IrO2 (P42/mnm), solute W atoms, Δμ_i ≤ 0 and vacancy E_f ≥ 0 as the only bounds on the rich limits, no limits from other compounds by r²SCAN (remark: this method missed its lab check; this route is in doubt) -> equilibrium E_a for Ir-vacancy-assisted diffusion from the ground-state site, Ir-rich 7.53 eV, equilibrium E_a for Ir-vacancy-assisted diffusion from the ground-state site, O-rich 4.68 eV